At the PBEsol level, tetragonal InAlCu₄Sc₆ [I4/mmm, #139] shows a formation energy of -0.34 eV/atom.